Calculated properties

Ag4 Pt3 (space group Imm2, #44) / PET-OMat-S (machine-learned potential) / ΔHf 0.01 eV/atom
Pd4Cu3Ge (space group I4/mmm) / DFT (LDA) (remark: doubtful: it includes the strain energy of another functional's geometry) / ΔHf -0.27 eV/atom
Ba3 Ca1 Hf2 Se8 (space group P-3m1, #164) / DFT-HSE06 / ΔHf -1.80 eV/atom
Ir1 Si1 Zr1 (space group P-62m, #189) / DFT-PBEsol / ΔHf -1.14 eV/atom
As2 Bi1 Ga4 N1 (space group R3m, #160) / vdW-DF2 (remark: doubtful: it includes the strain energy of another functional's geometry) / ΔHf 0.09 eV/atom
Al1 Sb1 Se2 Te1 (space group P3m1, #156) / DFT (LDA) / ΔHf -0.48 eV/atom
K1 Ni2 Se2 (space group I4/mmm, #139) / SevenNet-l3i5 (machine-learned potential) / ΔHf -0.54 eV/atom
Ba3 Co1 Fe2 La6 (space group P-31m, #162) / DFT-r2SCAN / ΔHf 0.24 eV/atom
AlBiSe (space group Cmc21) / OFR2 (remark: doubtful: it includes the strain energy of another functional's geometry) / ΔHf -0.42 eV/atom
Mo3 Se8 Zr1 (space group R-3m, #166) / SevenNet-l3i5 (machine-learned potential) (remark: doubtful: it includes the strain energy of another functional's geometry) / ΔHf -0.67 eV/atom
PbTiSe3 (space group Amm2) / MACE-MPA-0 (machine-learned potential) / ΔHf -0.71 eV/atom
Fe10CoPt (space group P-1) / DFT (LDA) (remark: doubtful: it includes the strain energy of another functional's geometry) / ΔHf 0.06 eV/atom
As1 B2 In4 N4 P1 (space group Cm, #8) / PET-OMat-S (machine-learned potential) / ΔHf -0.10 eV/atom
Co2 Hf1 In2 Ir2 Zr1 (space group P-4m2, #115) / DFT (LDA) / ΔHf -0.47 eV/atom
Pb2 Se6 Te1 (space group C2/m, #12) / SOGGA (remark: doubtful: it includes the strain energy of another functional's geometry) / ΔHf -0.11 eV/atom
Cd2 Ge2 S1 Te3 (space group P4/mmm, #123) / SCAN (remark: doubtful: it includes the strain energy of another functional's geometry) / ΔHf -0.22 eV/atom
tristrontium diarsenide (Sr3As2) (space group R-3c, #167) / DFT-HSE06 (remark: doubtful: it includes the strain energy of another functional's geometry) / ΔHf -1.22 eV/atom [lab value: Sr3As2 (phase not stated): formation enthalpy -147.3 kcal/mol (298 K)]
Hf6Ga2Ge (space group P4/mmm) / DFT (LDA) (remark: doubtful: it includes the strain energy of another functional's geometry) / ΔHf 0.13 eV/atom
Cs4 Ir1 S4 (space group C2/m, #12) / DFT-HSE06 (remark: not the ground state) / ΔHf -0.83 eV/atom
Ag1 Mg1 Pd2 (space group Fm-3m, #225) / DFT-HSE06 / ΔHf -0.56 eV/atom
Co5 Ir2 Ni3 (space group P3m1, #156) / vdW-DF-cx (remark: doubtful: it includes the strain energy of another functional's geometry) / ΔHf 0.08 eV/atom
Fe1 Mn3 Si4 Y2 (space group P-4m2, #115) / DFT-r2SCAN (remark: doubtful: it includes the strain energy of another functional's geometry) / ΔHf -0.60 eV/atom
ordered Hg0.2Mg0.8S (space group I-4, #82) / DFT-PBEsol / ΔHf -1.16 eV/atom
Cu1 Eu1 F1 Te1 (space group P4/nmm, #129) / DFT-HSE06 / ΔHf -2.07 eV/atom
F6 Hg1 Mo1 (space group P63/mmc, #194) / rev-vdW-DF2 / ΔHf -2.22 eV/atom
Co1 V3 (space group P63/mmc, #194) / PET-OMat-S (machine-learned potential) / ΔHf 0.09 eV/atom
Al3 Ga4 N1 Sb6 (space group R3m, #160) / DFT-r2SCAN / ΔHf -0.09 eV/atom
sulvanite-type Cu3NbTe4 / DFT-PBEsol / ΔHf -0.01 eV/atom
B2 V1 W1 (space group Amm2, #38) / PET-OMat-S (machine-learned potential) / ΔHf -0.65 eV/atom
Ag2 Ba1 Nb2 O7 (space group I4/mmm, #139) / DFT-PBEsol / ΔHf -2.18 eV/atom
Mn1 Ni2 Ta1 (space group P4/mmm, #123) / MS1 (remark: doubtful: it includes the strain energy of another functional's geometry) / ΔHf -0.23 eV/atom
Ag3 Co5 (space group Pmm2, #25) / DFT-r2SCAN / ΔHf 0.37 eV/atom